At the vdW-DF2 level, a neutral missing arsenic atom (site 1 of 4) in Ga5Al2As7 (#119) (28-atom cell, from the pure elements) (remark: doubtful: it includes the strain energy of another functional's geometry) shows a formation energy of 1.63 eV. At the hybrid DFT (HSE06) level, a neutral missing strontium atom in SrMgAgAl2 (#44) (25-atom cell, from the pure elements) (remark: doubtful: it includes the strain energy of another functional's geometry) shows a formation energy of 3.17 eV.